Calculated properties

formula	symmetry	case	functional	result
CsLiZrF6	P-31c	-	PET-MAD-S 1.6+D3(BJ) (machine-learned potential)	mean atomic volume 18.2 Å^3/atom
FePd3B4	Pmm2	spins parallel	DFT-PBEsol	magnetic moment per atom 0.15 μ_B/atom
NaLi2Ba3SbBi2	Ima2	-	SevenNet-l3i5 (machine-learned potential)	transverse sound velocity vt of the polycrystalline aggregate 1.349 km/s; ΘD (elastic) 138.1 K
TbTeF	P4/nmm	-	MS-B86bl	spin polarisation of the electronic states near the Fermi level -95.68 %; largest atomic spin magnetic moment 5.746 μB
Ti2Pb3	Fdd2	constrained to the Ti2In3 lattice	DFT-PBEsol	average DOS within approximately ±0.2 eV of the Fermi level 0.965 states/eV per atom
BaLaFeSbO6	Cm	-	PBEsol+DMFT	maximum long-time d-shell magnetic moment in the paramagnetic phase 3.823 μB; max. d-shell μ_inst 3.848 μB
Lu6O3N2	C2/m	biaxial ε∥ = +1.5%, (100) plane	r2SCAN+SOC	average DOS within approximately ±0.4 eV of the Fermi level 0.337 states/eV per atom
Na3VTe4	R3m	at a pressure of 6 GPa	sX-LDA	mean atomic volume 24.3 Å^3/atom